Calculations on the (010) PbCdOCl2 surface (space group P2_1/c) (18.1 Å film) with DFT-PBEsol yield an ionization potential of 6.92 eV.

Calculations on a 2D sheet of copper dioxide (space group R-3m) (2 layers) with rev-vdW-DF2 yield a WF of 7.86 eV.

With DFT-HSE06, we obtain for the (100) surface of BaCaGe (space group Pnma) (4.2 Å film) an ionization potential of 2.41 eV.

Calculations on Mg4NbRh5 (space group P4/mmm) with DFT-HSE06 yield a density of states within about 0.2 eV of the Fermi energy of 0.323 states/eV per atom.

With HISS, we obtain for the (100) ScPd4Au3 surface (space group I4/mmm) (4.1 Å film) (remark: doubtful) a density of states within about 0.2 eV of the Fermi energy of 0.201 states/eV per atom.

With DFT-r2SCAN, we obtain for a neutral Cd monovacancy (site 2 of 4) in Cd4Zn3S6Se (space group R3m) (42-atom cell, from the pure elements) a formation energy of 4.24 eV.

Calculations on an Y atom occupying a La lattice site (next to 4 Ag and 8 Si) in La2AgSi3 (space group Fmmm) (1 in 8) with DFT-HSE06 yield a substitution energy of 0.33 eV.

Calculations on the (11-20) surface of MnPbTeO6 (space group P312) (5.1 Å film) with DFT-PBEsol (remark: not the ground state) yield an electron affinity χ of 5.49 eV.

Calculations on In2GaTeSe2 (space group Cm) with HSE06+D3 yield a theoretical bandgap of 1.24 eV.

With TASK, we obtain for SrTeF6 (space group C2/m) a theoretical bandgap of 5.78 eV.

Calculations on Ca4SiGeO8 (space group Cmmm) with revTPSS (remark: doubtful: it includes the strain energy of another functional's geometry) yield an enthalpy of formation of -2.77 eV per atom.

Calculations on CdZn2S2Te (space group P3m1) with SevenNet-l3i5 (machine-learned potential) yield an elastic constant C44 of 16.37 GPa, a Hill-averaged Poisson ratio of 0.350, a speed of sound (longitudinal, polycrystalline) of 3.978 km s⁻¹, an aggregate shear-wave velocity VS of 1.911 km s⁻¹ and a ΘD (elastic) of 217.6 K.

With PBEsol+DMFT, we obtain for Co7Pt (space group Fm-3m) a largest screened d-shell local moment in the paramagnetic phase of 1.089 μ_B and a maximum instantaneous local moment of a d shell of 1.728 μ_B.

With HISS, we obtain for YMoO3 (space group Pnma) (remark: not the ground state) a magnetic moment per atom of 0.60 μB per atom.

Calculations on a slab model of the (100) surface of CaIr2GaSi (about 8 Å thick (on the ordered crystal's own axes), with Sr for the outermost Ca) with DFT-PBEsol yield a mean distance to the closest neighbouring atom of 2.523 Å, a z_max − z_min of the atomic positions of 6.517 Å and a distance from a substituted site to the nearest host atom in the film of 3.208 Å.

Calculations on a neutral Ga vacancy (site 2 of 2) in MgGa2SnN4 (space group Pm) (32-atom cell) with DFT (LDA) yield a theoretical highest occupied to lowest unoccupied eigenvalue gap of 0.038 eV.